Simulation summary

We ran DFT (r2SCAN) on GdRuIrSi2 (space group I-4m2, tetragonal) and found that its principal EFG component Vzz at the Ru site is 1.36 ×10²¹ V/m². We ran r²SCAN+rVV10 on trigonal SiO2(01-11) on top of rhombohedral AlF3(10-14) and found that its W_sep is 1.16 J/m2 and its potential step due to the interface dipole is -1.75 eV. We ran HSE06+SOC on Cu2ZnGeSe2S2 (space group Fmm2, orthorhombic) and found that its undoped electrical conductivity over relaxation time along the a axis at 600 K is 7.6e-05 ×10¹⁸ per Ω m s, its undoped electrical conductivity over relaxation time along the a axis at 900 K is 0.0058 ×10¹⁸ per Ω m s, its undoped electrical conductivity over relaxation time along the b axis at 600 K is 5.2e-05 ×10¹⁸ per Ω m s, its undoped electrical conductivity over relaxation time along the b axis at 900 K is 0.0043 ×10¹⁸ per Ω m s, its ratio of c-axis electrical conductivity to relaxation time at 600 K without doping is 5.4e-05 ×10¹⁸ per Ω m s and its ratio of c-axis electrical conductivity to relaxation time at 900 K without doping is 0.0041 ×10¹⁸ per Ω m s. When O(i) in SrSeO3 (strontium selenite) (space group P2_1/m, monoclinic) is calculated with r²SCAN with HSE06 band edges, the (2+/+) charge transition level above the VBM is 0.69 eV. When Cr2RhB2 (space group Immm, orthorhombic) is calculated with DFT (r2SCAN), the lowest magnon propagation speed is 64 km/s. When amorphous Dy1O0.91N0.39 on 4H-SiC is calculated with r²SCAN with hybrid band edges (remark: a learned potential made the glass; this method failed a lab check: barrier for electrons; 4f levels left out), the conduction band offset (CBO, Dy1O0.91N0.39 minus 4H-SiC) is -0.109 eV. When Fe5Ni (space group P4/mmm, tetragonal) is calculated with r²SCAN+SOC, the magnetocrystalline anisotropy constant is 0.14 MJ/m³, the E_MCA is 0.010 meV per magnetic atom, the anisotropy field is 0.14 T, the magnetic hardness parameter κ is 0.17 and the upper bound on (BH)_max is 261 kJ/m³. When LiSc2Cl6 (space group R3, rhombohedral) is calculated with r²SCAN shifted to the HSE06 gap, the direct contribution to the absorption coefficient at 589 nm is 10 per μm. We ran HSE06+SOC on hole-type charge carriers in Ba3SrBi2O9 (space group P-3m1, trigonal) and found that its thermopower at 300 K for a doping level of 1e+18 cm⁻³ is 748 μV/K, its thermopower at 300 K for a doping level of 1e+19 cm⁻³ is 550 μV/K, its thermopower at 300 K for a doping level of 1e+20 cm⁻³ is 354 μV/K and its thermopower at 300 K for a doping level of 1e+21 cm⁻³ is 170 μV/K. We ran r²SCAN+SOC on MnAu5Sb (space group P4/mmm) and found that its m_orb(Mn) for M ∥ a is -0.007 μB and its orbital contribution to the Mn magnetic moment with spins oriented along the c axis is -0.002 μB. We ran r²SCAN with HSE06 band edges on Mg on Y's site in double perovskite Ba2YSbO6 (space group Fm-3m) (in the growth that favours it most) and found that its defect formation energy at the valence band maximum (q = +2) is -0.43 eV. We ran r²SCAN+SOC on FeNi6Cu (space group P-6m2, hexagonal) and found that its orbital contribution to the Fe magnetic moment with spins oriented along the c axis is 0.054 μB and its m_orb(Fe) for M ∥ a is 0.052 μB. When melt-quenched amorphous Ni62Nb38 is calculated with DFT (r2SCAN) (remark: a learned potential made the glass; the density missed its lab check), the mean coordination by solid-angle shells is 12.210 and the mean bond length by solid-angle shells is 2.668 Å. We ran HSE06+SOC on Ba3SnP3 (space group P21/c) and found that its intrinsic conductivity per unit relaxation time (σ/τ) along the best-conducting principal axis at T = 600 K is 2.3e-05 ×10¹⁸ per Ω m s, its second-highest principal conductivity over scattering time at 600 K without doping is 1.2e-05 ×10¹⁸ per Ω m s and its lowest principal conductivity over scattering time at 600 K without doping is 4.6e-06 ×10¹⁸ per Ω m s. We ran r²SCAN with HSE06 band edges on Ni(Zn) in ZnSb2O4 (zinc antimonite) (space group P4_2/mbc, tetragonal) (growth conditions most conducive to defect formation) and found that its energy of defect formation with the Fermi level at the gap centre is 0.04 eV. When the 197Au nuclear gamma resonance (NGR) spectrum of La2PtAuZn4 (space group Amm2, orthorhombic) is calculated with DFT (r2SCAN), the Au Mössbauer ΔEQ is 3.37 mm/s, the principal EFG component Vzz at the Au site is 31.4 ×10²¹ V/m² and the EFG asymmetry (Au) is 0.25.